Simulation summary

gas-phase reaction Al(iPr-amd)(CH3)2 → Al(CH3)2 + iPr-amd, iPr-amd: N,N'-diisopropylacetamidinate
functional: a collision-limit estimate on ωB97M(2)//PBE0-D3(BJ) with Lindemann falloff
remark: not checked against measurements
log10 of an upper bound on the rate constant in s⁻¹ (300 °C, in 100 Pa of N2): -26.5

formation of CH₃CH(CH₃)O* and H* from CH₃CH(CH₃)OH* on the Ru(0001) slab with EtCp preadsorbed at a surface density of 1.9 nm⁻², A = 1.59 nm²
functional: harmonic transition-state theory on RPBE//rev-vdW-DF2
remark: may be too fast, as any rise to the separated fragments isn't counted; the reactant is unbound in this method, so this means little
log10 of the forward rate constant in s⁻¹ (200 °C): 7.7
log10 of the forward rate constant in s⁻¹ (300 °C): 8.6
log10 of the forward rate constant in s⁻¹ (400 °C): 9.2

amorphous InGaZnO₄ generated with a cooling rate of 270 K/ps, Zn atom (bonded to 4 O at 1.94 to 2.02 Å), defect-free, melt-quenched sample 3
functional: HSE06 on r2SCAN geometries
remark: such values missed their lab check; a learned potential made the glass
quadrupole coupling C_Q of ⁶⁷Zn: -8.3 MHz

Sn(NMe2)4 adsorbed on Si(110), with one H on each top Si atom, coverage 0.80 × 10¹⁴ cm⁻², molecular state
functional: r2SCAN+rVV10
net Bader charge on the adsorbate: 0.00 e
vacuum level shift on adsorption: -0.33 eV

amorphous Si3N4 with 4.3 NH2 and 4.3 NH per nm², tricarbonyl(trimethylenemethane)ruthenium adsorbed on a full inhibitor layer of methanesulfonic acid (bound by MeSO3H + NH2* → CH3SO3* + NH3; 3.4 per nm²), less one molecule per cell,, 1.16 nm² cell, gas at 10 Pa
functional: transition-state theory on r2SCAN+rVV10
remark: not checked against measurements; one patch of a glass that a learned potential made; the slab has a lower form; with estimated vibrations
log10 of the equilibrium fractional coverage by the intact molecule, ignoring reactions (250 °C): -8.0

neutral S atom interacting with a neutral Re atom in vacuum, lowest state found, E_int/Vnn, with Vnn the nuclear repulsion energy
functional: scalar-relativistic r2SCAN
remark: not checked against measurements
screening function (0.25 Å apart): 0.160
screening function (0.3 Å apart): 0.122
screening function (0.35 Å apart): 0.0954
screening function (0.4 Å apart): 0.0756
screening function (0.45 Å apart): 0.0600
screening function (0.5 Å apart): 0.0479

layered hexagonal (held flat) Al0.67Sc0.33N with B on 8.33% of the cation sites, clamped to the wurtzite phase's (0001) plane at -3% biaxial strain, one quasi-random Al28Sc16B4N48 cell
functional: DFT-PBEsol
remark: not checked against measurements
lattice constant a: 3.154 Å
lattice constant c: 4.785 Å

the gas-phase reaction Pb(OH)2 → Pb(OH) + OH
functional: a collision-limit estimate on PBE0-D3(BJ)
remark: not checked against measurements
log10 of an upper bound on the high-pressure rate constant in s⁻¹ (200 °C): -17.8
log10 of an upper bound on the high-pressure rate constant in s⁻¹ (300 °C): -11.7
log10 of an upper bound on the high-pressure rate constant in s⁻¹ (400 °C): -7.4

a rearranged form of amorphous Al2O3 with OH, after replacing 0.9 OH per nm² by Cl, 1.11 nm² cell
functional: r2SCAN+rVV10
remark: from a provisional projection; one patch of a glass that a learned potential made
mean ICOHP of the intact back bonds to O before the modification (surface Al bonded to 1 Cl of the added atoms): -5.72 eV
mean ICOHP of the intact back bonds to O after the modification (surface Al bonded to 1 Cl of the added atoms): -5.78 eV

clean GaN(10-10) slab, O atom (in CH3O; bonded to C, and to Ga of the surface) of reacted MeOH (split into CH3O (on Ga) and H (on N)), adsorbate coverage of 1.01 per nm²
functional: r2SCAN ΔSCF on r2SCAN+rVV10 geometries
remark: its lab check passed, but had no case like this; other products may be lower
core-level O 1s binding energy (from the vacuum level of the adsorbate-free surface, calibrated to one measured line): 535.36 eV

splitting of adsorbed MoOI₃ into adsorbed MoI₃ and one oxygen adatom on the silicon-terminated (10-11) plane of hexagonal MoSi₂
functional: harmonic transition-state theory on RPBE//rev-vdW-DF2
remark: the surface itself rearranges; the saddle has no imaginary mode on a rigid slab
log10 of the forward rate constant in s⁻¹ (200 °C): 8.0
log10 of the forward rate constant in s⁻¹ (300 °C): 8.8
log10 of the forward rate constant in s⁻¹ (400 °C): 9.4
log10 of the backward rate constant in s⁻¹ (300 °C, per site at unit coverages): 5.9

amorphous indium gallium zinc oxide with an atomic ratio of In:Ga:Zn = 4:1:1, O atom (bonded to 2 In, 1 Ga and 1 Zn at 1.87 to 2.25 Å), defect-free, melt-quenched sample 1
functional: r2SCAN with semicore states
remark: such values missed their lab check; a learned potential made the glass
quadrupole coupling C_Q of ¹⁷O: -1.59 MHz